DFT results

formula  symmetry  case  theory  remark  isotropic ²⁹Si hyperfine coupling a [MHz]  axial ²⁹Si hyperfine coupling b (A∥ = a + 2b) [MHz]
α-quartz SiO2  P3221  C on Si's site next to interstitial Li, charge 0, spin 1/2, about C1 symmetry, nucleus: Si with 4 O at 1.61 to 1.64 Å, 2.66 Å from the atom with the most spin  r2SCAN on HSE06 geometries  the isotropic part lacks core polarization  -11.4  -1.88
Si  -  gold–chromium defect pair (Au_Si–Cr_i), charge -1, spin 2, about Cs symmetry, nucleus: Si with 4 Si at 2.32 to 2.36 Å, 4.83 Å from the atom with the most spin  PBEsol on HSE06 geometries  not a gapped ground state in this method; sensitive to the k-mesh; the isotropic part lacks core polarization  -16.6  -0.97
4H-SiC  P6_3mc, #186  ruthenium interstitial defect, 4H polytype, charge -1, spin 1/2, about C1 symmetry, nucleus: Si with 4 C at 1.86 to 2.00 Å and 1 Ru at 2.29 Å, 2.29 Å from the atom with the most spin  PBEsol on HSE06 geometries  the isotropic part lacks core polarization  9.02  -0.39
β-Si3N4  -  magnesium–phosphorus defect pair (Mg_Si–P_Si), charge +1, spin 1, about C1 symmetry, nucleus: Si with 4 N at 1.72 to 1.74 Å, 3.54 Å from the atom with the most spin  PBEsol on HSE06 geometries  the isotropic part lacks core polarization  9.21  0.07